First-principles data

clean (110) surface of copper, surface Cu atom (bonded to H and 7 Cu; level with the adsorbate-free surface's top heavy atom; one of 2 alike) beside the adsorbed product of the step N2H4 → NHNH2* + H* (N2H4 dissociates at a bond to H), surface coverage 0.93 nm⁻² | PBEsol ΔSCF on r²SCAN+rVV10 geometries (remark: the product may have lower forms) | Cu 2p3/2 core-level binding energy relative to E_F (calibrated against one experimental peak): 932.61 eV | ΔBE(Cu 2p3/2) vs. the substrate peak: -0.20 eV